First-principles data

Crystal, Symmetry, Case, Functional, Remark, Result
"aqueous conversion of [Pb(H2PO4)(H2O)4]⁺ (roughly square pyramidal, singlet, ligand bound by 1 phosphoryl O, protonated at phosphoryl O ×2) to [Pb(H2PO4)(H2O)5]⁺ (pentagonal pyramidal, singlet, ligand bound by 1 phosphoryl O, protonated at phosphoryl O ×2)", -, "balanced by liquid water; ligand, in any protonation state: phosphate", LC-ωPBE-D3(BJ)/SMD//B3LYP-D4 with no outer waters, not checked against measurements, standard Gibbs energy change at 25 °C 10.6 kJ/mol
tetragonal Be2Ta3, "P4/mbm, tetragonal", -, PBEsol, not checked against measurements, Fermi surface area summed over both spins 32.9 Å⁻²; mean Fermi velocity 4.02 ×10⁵ m/s; density of states at the Fermi level 0.773 states/(eV atom)
MgZn2-type Cd2Ca, -, relaxed using the r2SCAN functional, HSE06 + Boltzmann transport with a constant mean free path, the same calculation in r2SCAN missed its lab check, ordinary weak-field Hall coefficient at 295 K (negative if electron-like) (field along a) 13.8 ×10⁻¹⁰ m³/C; ordinary weak-field Hall coefficient at 295 K (negative if electron-like) (field along c) 3.29 ×10⁻¹⁰ m³/C; ordinary weak-field Hall coefficient at 295 K (negative if electron-like) (averaged over directions) 10.3 ×10⁻¹⁰ m³/C
single Nb atom on freestanding pristine monolayer ZrS2 in the 1T phase, -, at its adsorption site, r²SCAN+rVV10, this method missed its lab check, distance from the sheet's mid-plane 2.32 Å
bare TiN(100), -, "tetrakis(dimethylamido)hafnium adsorbed on a full inhibitor layer of butanethiol (bound by BuSH → C4H9S* + ½ H2; 5.6 per nm²), less one molecule per cell,, 1.78 nm² cell, gas at 10 Pa", transition-state theory on optB88-vdW//r²SCAN+rVV10, not checked against measurements; its electronic state is in doubt; the reference layer relaxed to a lower form; with estimated vibrations, "log10 of the equilibrium fractional coverage by the intact molecule, ignoring reactions (250 °C) -8.0"
Au 4-mer on monolayer hexagonal BN, -, "most favorable adsorption geometry found, cluster unreacted with the surface", rev-vdW-DF2, the same calculation in r2SCAN+rVV10 missed its lab check, binding energy per atom against isolated adatoms (positive if bound) 1.50 eV; energy to detach one atom as an isolated adatom 2.46 eV; energy per atom relative to the bulk metal 1.49 eV; binding energy per atom against free atoms (positive if bound) 1.88 eV; energy to split into adsorbed clusters of 2 and 2 atoms 0.92 eV
cubic diamond (carbon), -, F interstitial defect, HSE06, a lower state may be missing; not converged with the cell's size; this method missed its lab check on levels, zero phonon line (hole capture at charge -1) 5.01 eV; relaxation energy (hole capture at charge -1) 0.27 eV; mean phonon energy (hole capture at charge -1) 133 meV; lower bound on the Huang Rhys factor (hole capture at charge -1) 2.1; classical barrier to nonradiative capture (hole capture at charge -1) 20.46 eV; emission peak if radiative (hole capture at charge -1) 4.73 eV
"In-Ga-Zn oxide (amorphous, 3:2:1 metal atomic ratio)", -, "Ga atom (bonded to 4 O; 2.64 Å from the defect) at interstitial H (charge -1; as a hydroxyl; nearest metals Zn at 2.3 Å, In at 2.5 Å, Ga at 2.6 Å, In at 2.8 Å and In at 3.4 Å)", r2SCAN, "not checked against measurements; a learned potential made the glass; it may ionize in a larger cell; metals trap two of the electrons, and in HSE06 such forms are almost never as stable as charge +1; without the cell's charged background, about 0.2 eV higher per unit of positive charge; with the core hole its sign may differ", initial-state Ga 1s binding-energy shift (relative to its element's mean in the defect-free film) -0.38 eV; initial-state Ga 1s binding-energy shift (relative to the same atom without the defect) 0.27 eV
gaseous GaCl(NH3)⁺, -, "doublet, cation of: amminechlorogallium", ωB97X-D3(BJ), -, Ga-Cl distance 2.102 Å; Ga-N distance 2.081 Å; Cl-Ga-N angle 106 degrees
non-crystalline InGaZnO4 formed by cooling at 3 kelvin per picosecond, -, "O atom (bonded to 2 In and 1 Ga; 3.13 Å from the defect) at an O vacancy holding one H (charge -1; as H on metal; the missing O was bonded to 2 In and 1 Ga; nearest metals Ga at 1.5 Å, In at 1.8 Å, In at 2.3 Å, Zn at 3.1 Å and Zn at 3.2 Å)", r2SCAN, "not checked against measurements; a learned potential made the glass; it may ionize in a larger cell; metals trap two of the electrons, and in HSE06 such forms are almost never as stable as charge +1; without the cell's charged background, about 0.2 eV higher per unit of positive charge; with the core hole its sign may differ", initial-state O 1s binding-energy shift (relative to its element's mean in the defect-free film) -0.14 eV; initial-state O 1s binding-energy shift (relative to the same atom without the defect) -0.14 eV
the gas-phase dissociative electron attachment e⁻ + GeH2Me → GeHMe + H⁻, -, -, PBE0-D3(BJ)//ωB97X-D3(BJ), not checked against measurements, thermochemical threshold energy at 0 K 1.80 eV
monoclinic HfO2, P21/c, "F on O's site next to Si on Hf's site, in its lowest form at each charge", DD-r²SCAN, not checked against measurements, "lowest principal value of the elastic dipole (positive if it expands the crystal) (charge +1, Fermi level at the valence band top) -12.0 eV; middle principal value of the elastic dipole (positive if it expands the crystal) (charge +1, Fermi level at the valence band top) -10.2 eV; highest principal value of the elastic dipole (positive if it expands the crystal) (charge +1, Fermi level at the valence band top) 5.1 eV"
interstitial oxygen impurity at the 31° asymmetrical (-5 -3 4)/(-3 2 1) boundary in CuAl2 (θ phase), -, "MLFF-screened site, rank 1 out of 88 counting from the most stable, areal solute concentration 0.91 atoms/nm²", r²SCAN + Landauer transport, this method missed its lab check on pure metals' clean boundaries, specific resistance added to the clean boundary's 0.065 fΩ m²; specific resistance 1.06 fΩ m²; mean electron reflection probability (incident from the (-5 -3 4) grain) 51.0 %; mean electron reflection probability (incident from the (-3 2 1) grain) 49.4 %; Landauer conductance per area 0.4716 ×10¹⁵ S/m²
In-Zn-O in the amorphous phase (In:Zn at. ratio 1:1), -, "O atom (bonded to 3 In and 1 Zn at 2.00 to 2.23 Å), non-defective cell, melt-quench realization 1", LAK on r²SCAN geometries, such values missed their lab check; a learned potential made the glass, quadrupole coupling C_Q of ¹⁷O -1.85 MHz
clean Mo(110) surface, -, "reaction Mo(NMe2)4 → Mo(NMe2)3* + NMe2* (Mo(NMe2)4 = tetrakis(dimethylamido)molybdenum) at a full inhibitor layer of (dimethylamino)trimethylsilane (bound by SiMe3(NMe2) → SiC5H14N* + ½ H2; 2.0 per nm²), less one molecule per cell,, surface cell area 1.54 nm²", optB88-vdW//r²SCAN+rVV10, not checked against measurements, "transition-state energy (relative to the separated reactants) -2.71 eV; activation barrier (from the adsorbed state) 0.10 eV; shift of the transition-state energy by the inhibitor (inhibited less uninhibited surface, each at its best site) 1.13 eV; reaction energy (from the separated reactants to the adsorbed products) -3.22 eV"
Pca2_1 Hf0.5Zr0.5O2 (001) slab in vacuum (6 cation layers), -, "polar c axis, alternating Hf and Zr planes, 2 H2O adsorbed on each surface per 26 Å² cell, surfaces labeled by the as-cut polarization", r²SCAN+rVV10, "not checked against measurements; the film left that phase as it relaxed, and what it became depends on the search", mean cation Bader charge in cation layer 1 (counted from the polarization's positive face) 2.66 e; mean cation Bader charge in cation layer 2 (counted from the polarization's positive face) 2.66 e; mean cation Bader charge in cation layer 3 (counted from the polarization's positive face) 2.66 e; mean cation Bader charge in cation layer 4 (counted from the polarization's positive face) 2.66 e; mean cation Bader charge in cation layer 5 (counted from the polarization's positive face) 2.66 e; mean cation Bader charge in cation layer 6 (counted from the polarization's positive face) 2.66 e
boron incorporated at one Si lattice site 1.4 Å beneath the NiSi2(111) surface (Si-terminated), -, -, RPBE on rescaled rev-vdW-DF2 geometries, the same calculation in rev-vdW-DF2 missed its lab check on pure metals, "substitution energy (B taken from gaseous BH3 minus 3/2 H2, Si returned to solid Si) 0.69 eV; segregation energy (from the like site 4.6 Å deep, negative if this site is favored) -0.03 eV"
a-WO3 with 4.1 OH/nm² (W native oxide model), -, "tricarbonyl(trimethylenemethane)ruthenium adsorbed, surface cell area 1.46 nm²", transition-state theory on optB88-vdW//r²SCAN+rVV10, not checked against measurements; one patch of a glass that a learned potential made, Arrhenius activation energy of molecular desorption (250 °C) 0.73 eV; log10 of the rate constant of molecular desorption in s⁻¹ (150 °C) 8.4; log10 of the rate constant of molecular desorption in s⁻¹ (250 °C) 10.1; log10 of the rate constant of molecular desorption in s⁻¹ (350 °C) 11.2; log10 of the rate constant of molecular desorption in s⁻¹ (450 °C) 12.0
In-Ga-O in the amorphous phase (In:Ga at. ratio 1:5), -, "O atom (bonded to 2 In and 1 Ga; 3.59 Å from the defect) at an O vacancy (charge 0; the missing O was bonded to 2 In and 2 Ga; nearest metals In at 2.0 Å, In at 2.0 Å, Ga at 2.1 Å, Ga at 2.5 Å and Ga at 3.1 Å)", r2SCAN, such values missed their lab check; a learned potential made the glass, quadrupole coupling C_Q of ¹⁷O 5.70 MHz; field-gradient asymmetry η 0.64
gas-phase reaction In(mmp) → In + mmp, -, mmp: 1-methoxy-2-methyl-2-propoxo, PBE0-D3(BJ), not checked against measurements; spin-orbit coupling is treated only roughly, bond dissociation enthalpy at 298 K 346.5 kJ/mol; reaction entropy at 298 K and 1 bar 130 J/(mol K)
Nb6 cluster adsorbed on monolayer MoS2, -, "most favorable adsorption geometry found, cluster unreacted with the surface", rev-vdW-DF2, the same calculation in r2SCAN+rVV10 missed its lab check, binding energy per atom against isolated adatoms (positive if bound) 2.34 eV; energy per atom relative to the bulk metal 2.05 eV
gas-phase dissociative ionization e⁻ + AlCl(NEt2) → AlCl⁺ + NEt2 + 2 e⁻, -, -, CCSD(T)//ωB97X-D3(BJ), not checked against measurements, thermochemical threshold energy at 0 K 11.13 eV
gaseous MePO3H2, -, name: methylphosphonic acid, B2GP-PLYP-D3(BJ)//ωB97X-D3(BJ), -, vertical ionization energy 11.11 eV
clean Cu(111) surface, -, "reaction HfCp(NMe2)3 → C11H22HfN3* + H* (by C-H scission; HfCp(NMe2)3 = (cyclopentadienyl)tris(dimethylamido)hafnium) at a full inhibitor layer of 3-hexyne (bound by hexyne → C6H9* + ½ H2; 2.7 per nm²), surface cell area 1.48 nm²", r²SCAN+rVV10, "an unconfirmed saddle; the inhibitors move aside, over an unknown barrier", Bader charge of the reacting Cu atom at the transition state 0.06 e; Bader charge of the reacting C atom at the transition state 0.53 e; Bader charge of the reacting H atom at the transition state -0.26 e
"F-covered α-cristobalite SiO2(101), 4.9 F per nm²", -, "reaction Si* + F* + Si(CH3)3(OCH3)(g) → Si(OCH3)* + SiF(CH3)3(g) at a top Si atom (originally bonded to 3 O and 1 F), 1.63 nm² supercell", HSE06-D3(BJ)//r²SCAN+rVV10, not checked against measurements, reaction energy of the ligand's uptake -0.29 eV
hexagonal WC (tungsten carbide), "P-6m2, hexagonal", "decohesion between adjacent (10-10) planes, WC structure, interlayer spacing of 1.68 Å at the cleavage plane before separation, one face C-terminated and the other W-terminated", r2SCAN, -, density of broken bonds 24.2 per nm²; longitudinal elastic stiffness along the plane's normal 737 GPa
the gas-phase reaction SbI3 + H2O → SbI2(OH) + HI, -, -, ωB97M(2)//PBE0-D3(BJ), not checked against measurements, reaction enthalpy at 298 K 64.2 kJ/mol
wurtzite-phase AlN in which arsenic occupies 4.17% of the anion positions, -, "variable-cell relaxation to zero stress, Al48N46As2 supercell", LDA, the same calculation in r2SCAN+rVV10 missed its lab check, electromechanical coupling kt² 6.7 %
β-silicon nitride, "P6_3/m, hexagonal", "P replacing N, 3-coordinate N site, mean N–Si bond length 1.74 Å, spin-only moments 1 μB (charge -1) and 0 μB (charge -2), charge -1 in a higher-lying local minimum", HSE06 + one-dimensional multiphonon theory, "one charge is never the lowest (negative U); depends on where the coupling is taken; such values missed their lab check badly, and real capture can be far faster", direct multiphonon capture cross-section at 300 K (electron capture at charge -1) 9.8e-19 cm²; direct multiphonon capture cross-section at 150 K (electron capture at charge -1) 5.6e-20 cm²; direct multiphonon capture cross-section at 450 K (electron capture at charge -1) 5.6e-18 cm²; direct multiphonon capture coefficient at 300 K (electron capture at charge -1) 1.4e-11 cm³/s; activation energy of the capture cross-section near 300 K (electron capture at charge -1) 0.11 eV
reactant complex of the gas-phase ligand exchange Ni(CH2CHCH2)Cp + AlH(CH3)2 → NiHCp + Al(CH2CHCH2)(CH3)2, -, total electron spin 0, ωB97X-D3(BJ), -, Ni-C distance (bond that the reaction breaks) 1.99 Å; Ni-C Mayer bond order (bond that the reaction breaks) 1.93; Al-H distance (bond that the reaction breaks) 1.74 Å; Al-H Mayer bond order (bond that the reaction breaks) 0.45; Ni-H distance (bond that the reaction forms) 1.54 Å; Ni-H Mayer bond order (bond that the reaction forms) 0.53
interstitial H near the interface of pseudomorphic Al0.25Ga0.75N on GaN(0001), -, "2.7 Å into the GaN from interface 1, the Ga face, (0001), of GaN against Al0.25Ga0.75N, bonded to 1 Ga + 1 N at charge +1, bonded to 3 Ga at charge -1", HSE06, one site in one model; shallow levels aren't counted, stable charge with the Fermi level at the VBM of GaN 1 e; stable charge with the Fermi level at the CBM of GaN -1 e
the gas-phase ion-pair formation e⁻ + ZrHF → ZrF⁺ + H⁻ + e⁻, -, -, PBE0-D3(BJ)//ωB97X-D3(BJ), not checked against measurements, thermochemical threshold energy at 0 K 9.10 eV